CdAl₄Sb₄S [R3m, No. 160] / r2SCAN+rVV10 with the gap of HSE06, with independent particles / thin-film extinction coefficient (k) at λ = 633 nm 0.10 / index of refraction of the film at 633 nm 3.34
Mg4TeSe2S [P-4m2] / r2SCAN+rVV10 with the gap of HSE06, with independent particles / thin-film extinction coefficient (k) at λ = 633 nm 0.00 / index of refraction of the film at 633 nm 2.21
beta′-MoO3 [P21/c] / r2SCAN with the gap of HSE06, with independent particles / thin-film extinction coefficient (k) at λ = 633 nm 0.00 / index of refraction of the film at 633 nm 2.49
SrMo₅O₈ [P2₁/c, No. 14] / r2SCAN with the gap of HSE06, with independent particles / thin-film extinction coefficient (k) at λ = 633 nm 0.98 / index of refraction of the film at 633 nm 3.81
TiMo(PO₄)₃ [R3c, No. 161] / r2SCAN with the gap of HSE06, with independent particles / thin-film extinction coefficient (k) at λ = 633 nm 0.40 / index of refraction of the film at 633 nm 1.92
Mg2Cd2TeSe3 [P-4m2] / r2SCAN+rVV10 with the gap of HSE06, with independent particles / thin-film extinction coefficient (k) at λ = 633 nm 0.00 / index of refraction of the film at 633 nm 2.53
lanthanum dititanate [Cmc2₁, No. 36] / r2SCAN with the gap of HSE06, with independent particles / thin-film extinction coefficient (k) at λ = 633 nm 0.00 / index of refraction of the film at 633 nm 2.23
SrTiN₂ [P4/nmm, No. 129] / r2SCAN with the gap of HSE06, with independent particles / thin-film extinction coefficient (k) at λ = 633 nm 0.07 / index of refraction of the film at 633 nm 3.07
corundum-type Mg₄Nb₂O₉ / r2SCAN with the gap of HSE06, with independent particles / thin-film extinction coefficient (k) at λ = 633 nm 0.00 / index of refraction of the film at 633 nm 2.00
In(SeO₃)(OH) [P-1, No. 2] / r2SCAN with the gap of HSE06, with independent particles / thin-film extinction coefficient (k) at λ = 633 nm 0.00 / index of refraction of the film at 633 nm 1.82
SrReN₃ [Pbcm, No. 57] / r2SCAN+rVV10 with the gap of HSE06, with independent particles / thin-film extinction coefficient (k) at λ = 633 nm 0.00 / index of refraction of the film at 633 nm 2.86
Zn2TiO4 [P4322] / r2SCAN with the gap of HSE06, with independent particles / thin-film extinction coefficient (k) at λ = 633 nm 0.00 / index of refraction of the film at 633 nm 2.15
MgZn3O4 [Cm] / r2SCAN with the gap of HSE06, with independent particles / thin-film extinction coefficient (k) at λ = 633 nm 0.00 / index of refraction of the film at 633 nm 1.90
Cd₃BeS₄ [Pmn2₁, No. 31] / r2SCAN+rVV10 with the gap of HSE06, with independent particles / thin-film extinction coefficient (k) at λ = 633 nm 0.00 / index of refraction of the film at 633 nm 2.39
CaTi₂SnO₆ [Amm2, No. 38] / r2SCAN with the gap of HSE06, with independent particles / thin-film extinction coefficient (k) at λ = 633 nm 0.00 / index of refraction of the film at 633 nm 2.27
AgBiOTe [P4/nmm] / r2SCAN+rVV10 with the gap of HSE06, with independent particles / thin-film extinction coefficient (k) at λ = 633 nm 0.67 / index of refraction of the film at 633 nm 4.47
BiInTa₂O₈ [P2/c, No. 13] / r2SCAN+rVV10 with the gap of HSE06, with independent particles / thin-film extinction coefficient (k) at λ = 633 nm 0.00 / index of refraction of the film at 633 nm 2.26
CdAlSbSe [Pmn2₁, No. 31] / r2SCAN+rVV10 with the gap of HSE06, with independent particles / thin-film extinction coefficient (k) at λ = 633 nm 0.08 / index of refraction of the film at 633 nm 3.18
Cd₃BeTe₄ [I-42m, No. 121] / r2SCAN+rVV10 with the gap of HSE06, with independent particles / thin-film extinction coefficient (k) at λ = 633 nm 0.00 / index of refraction of the film at 633 nm 2.96
Mg4ZnSe5 [R3m] / r2SCAN with the gap of HSE06, with independent particles / thin-film extinction coefficient (k) at λ = 633 nm 0.00 / index of refraction of the film at 633 nm 2.23